First-principles data

Within MACE-MPA-0 (machine-learned potential), SnGeSi<sub>2</sub>O<sub>8</sub> (space group Pm, No. 6) (uniaxial [001] strain of +1.6%) is found to have a volume of 9.6 Å³/atom.